| formula | space group | case | functional | remark | result |
|---|---|---|---|---|---|
| amorphous SiO2 with surface OH, after rearrangement | - | recoil ejection of Si from the surface, kick along the outward normal to the Si atom and not to its ligands, which has 4 Si-O bonds to the surface or its ligands and lies 2.57 Å below the highest atom, 1.45 nm² cell at 0 K, one trajectory after a recoil of 29.8 eV | r2SCAN molecular dynamics | a learned potential made the glass | ΔE_pot at 54.65 fs 21.46 eV; ΔE_pot at 66.2 fs 22.06 eV; ΔE_pot at 78.05 fs 22.50 eV; ΔE_pot at 89.71 fs 22.27 eV |
| amorphous Si40O70 (SiOₓ, x = 1.75) | - | reaction Si-Si + HCl → Si-Cl + H-Si of one molecule with one Si-Si bond, for one 2.29 Å bond taken as typical, between an attacked Si with 3 O and 1 Si nearest neighbours and a leaving Si with 3 O and 1 Si at 108°, 109° and 111° to the bond | r2SCAN+rVV10 | this method missed its lab check on reaction energies; the glass is a bond-switching model | ΔG_rxn (25 °C, each gas at 1 bar) 1.00 eV; ΔG_rxn (400 °C, each gas at 1 bar) 1.61 eV; ΔG_rxn (900 °C, each gas at 1 bar) 2.40 eV |
| AlN(0001), with three F for every four top Al atoms | - | W atom (bonded to 6 F, and to F of the surface) of intact adsorbed WF6, coverage 1.00 per nm² | PBEsol ΔSCF on r2SCAN+rVV10 geometries | its lab check passed, but had no case like this; the slab has an unscreened polarization field; the slab's own field lowers the top's lines by roughly 0.55 eV against the substrate's; its calibration, in a metal, may not carry over; a bond of the surface opens; less sure, as electrons probably drifted into a level that the hole pulls down; functionals disagree widely; less sure for a transition metal in a compound | W 4f7/2 BE (vs. E_vac of the adsorbate-free surface, one-point calibration to experiment) 44.22 eV |
| polar orthorhombic (Pca21) HfO2 with Se on 3.12% of the anion sites | - | stress-free, Hf32O62Se2 cell | r2SCAN+rVV10 | - | average Bader charge of Hf 2.71 e; average Bader charge of O -1.36 e; average Bader charge of Se -1.05 e |
| the aqueous cleavage of the Ge-O bond of Ge(OGeH3)(OH)2-OGeH3 (a cluster model of GeO2) by H3PO4 | - | 3 further explicit waters, etchant at 1 mol/L, associative path | ωB97M-V/C-PCM//B3LYP-D4 | this method missed its lab check; the change with temperature is unreliable | log10 of the pseudo-first-order Eyring rate constant per bond in s⁻¹ at 80 °C and 1 mol/L etchant 7.3; log10 of the pseudo-first-order Eyring rate constant per bond in s⁻¹ at 160 °C and 1 mol/L etchant 6.2 |
| polar orthorhombic (Pca21) ZrO2 | - | (011) thin film, 0% biaxial misfit strain, collective polarization reversal with the roles of the polar and spacer layers interchanged | LDA | the same calculation in r2SCAN+rVV10 missed its lab check; real films switch at far lower fields | intrinsic switching field from the maximum slope of the energy path, forward 10.7 MV/cm; theoretical intrinsic coercivity from the steepest slope of the polarization-reversal path, backward 10.7 MV/cm |
| polar Pca2₁ HfO2 containing Al on 12.5% of cation sites together with compensating O-site vacancies on 3.12% of O sites | - | in-plane lattice fixed to the polar phase's (001) plane at -2% biaxial strain, most stable orientation of this phase, one Hf28Al4O62 special quasirandom structure | r2SCAN+rVV10 | - | Al effective coordination number 5.0; mean bond length around Al 1.880 angstrom; Hf effective coordination number 6.2; mean bond length around Hf 2.110 angstrom; O effective coordination number 3.1; mean bond length around O 2.075 angstrom |
| CH3CCHCCH2_ads → CH3CCHCCH_ads + H_ads on aluminum-terminated Ni2Al3(10-11) | - | - | harmonic transition-state theory on optB88-vdW//rev-vdW-DF2 | the same calculation in rev-vdW-DF2 missed its lab check on barriers | lg(k_fwd/s⁻¹) at 200 °C 2.7; lg(k_fwd/s⁻¹) at 300 °C 4.6; lg(k_fwd/s⁻¹) at 400 °C 6.0; log10(k_rev/s⁻¹) at 300 °C, per site at unit coverages 2.3 |
| nitrogen on the oxygen site near the interface of a-Al2O3 on a-In3GaZn2O8 | - | 0.1 Å deep in the a-In3GaZn2O8 layer measured from interface 1, bonded to 1 Al, 1 Ga and 1 In | TASK | one site in one model; not converged with the cell's size; the same calculation in HSE06 missed its lab check | disproportionation energy U_eff for 2 D^q → D^(q+1) + D^(q−1), q = 0 0.30 eV |
| reaction Mo(CH3NCH2)(N(CH3)2)3* → Mo(N(CH3)2)3* + CH3NCH2* on Mo/Si-terminated tetragonal MoSi2(110) | - | - | harmonic transition-state theory on optB88-vdW//rev-vdW-DF2 | the same calculation in rev-vdW-DF2 missed its lab check on barriers | lg(k_fwd/s⁻¹) at 200 °C 3.9; lg(k_fwd/s⁻¹) at 300 °C 5.6; lg(k_fwd/s⁻¹) at 400 °C 6.8; log10(k_rev/s⁻¹) at 300 °C, per site at unit coverages -3.5 |
| monoclinic HfO2 | P21/c | hydrogen-yttrium pair (H_i–Y_Hf), total magnetic moment 1 μB for q = -1 and 0 μB for q = -2, metastable configuration at q = -2 | DD-r2SCAN | one charge is never the lowest (negative U); a lower electronic state was found; the pair isn't bound at some charges; the host also self-traps holes; such values missed their lab check | emission FWHM at 0 K for hole capture in charge state -2 0.49 eV |
| hexagonal La2O3 | P-3m1 | F on O's site next to Ge on La's site, charge +1, spin 1/2, on the O site with 6 La at a mean 2.73 Å, about Cs symmetry, nucleus: La with 7 O at 2.34 to 2.70 Å, 3.48 Å from the atom with the most spin | PBEsol on HSE06 geometries | this charge is never the stable one; the isotropic part lacks core polarization | A_iso(¹³⁹La) 21.1 MHz; anisotropic ¹³⁹La hyperfine coupling constant b (A∥ = a + 2b) 0.64 MHz |
| Ga-Zn-O in the amorphous phase (Ga:Zn at. ratio 1:2) | - | O atom (neighbours Ga at 1.79 Å (which has 4 O), Zn at 1.93 Å (4 O), Zn at 1.97 Å (4 O)), pristine structure from quench run 3, 1 eV line broadening, absolute energy scale set by the measured peak of ZnO | r2SCAN with a full core hole | not checked against measurements; a learned potential made the glass | σ_peak (O K-edge absorption, 1st of 2 peaks) 1.04 Mb; oxygen K-edge photoabsorption cross section at peak 2 of 2 1.08 Mb |
| Si(100)(2×1) with two Br atoms per dimer (one on each Si) | - | etch step (*Si)2SiBr2 + H2O(g) → (*Si)SiBr2(OH) + *SiH (H2O breaking the Si-Si back bond; once the site has reacted with 1 Br2), 1.18 nm² supercell | transition-state theory on HSE06-D3(BJ)//r2SCAN+rVV10 with a ωB97M-V cluster correction | r2SCAN+rVV10 missed its lab check on barriers; includes the strain of a crowded layer; one ligand starts as a bridge to another atom; other bonds change too | log10(r/s⁻¹) for barrier crossing per vacant site from the gas at 1 Torr and 25 °C -4.5; log10(r/s⁻¹) for barrier crossing per vacant site from the gas at 1 Torr and 250 °C -2.2; log10(r/s⁻¹) for barrier crossing per vacant site from the gas at 1 Torr and 600 °C -0.8; log10 k (k in s⁻¹, reaction from the adsorbed state, 25 °C) 2.1; log10 k (k in s⁻¹, reaction from the adsorbed state, 250 °C) 5.4 |
| clean GaAs(110) surface | - | N atom (in FN; bonded to F, and to As and Ga of the surface) of reacted NF3 (split into FN (on As and Ga) and 2 × F (on Ga)), areal coverage of 0.74 per square nanometer | r2SCAN ΔSCF on r2SCAN+rVV10 geometries | not checked against measurements; other products may be lower | N 1s initial-state shift vs. N bound to 3 F in NF3(g) -4.64 eV |
| a-In–Ga–Zn–O with cation ratio In:Ga:Zn = 3:1:1 | - | O atom (bonded to 2 In and 1 Ga; 2.63 Å from the defect) at an O vacancy holding two H (charge 0; as two H on metals; the missing O was bonded to 3 In and 1 Zn; nearest metals In at 2.1 Å, In at 2.1 Å, Zn at 2.3 Å, In at 2.5 Å and Zn at 2.9 Å) | r2SCAN | such values missed their lab check; a learned potential made the glass; the sign means little, as η is near 1 | oxygen-17 quadrupolar coupling C_Q 4.43 MHz; η (EFG) 0.90 |